Simulation summary

r2SCAN run on NSc3Zn3 in Fd-3m finished: net moment = 0.00 μB per atom
r2SCAN run on Al3CoLu2 in P63/mmc finished: largest atomic moment = 1.11 μB, magnetisation = 0.00 T, size of the spin polarisation at Fermi level = 0.00 %, lead of parallel spins over the best other order = -21 meV per magnetic atom